First-principles data

Q: What does r2SCAN give for cubic HfPbO3 in Pm-3m, no. 221?
A: The density is 10.31 g/cm³, the mean distance to the nearest neighbour is 2.230 Å, the lattice constant a is 4.119 Å and the shortest distance from Pb to another atom is 2.912 Å.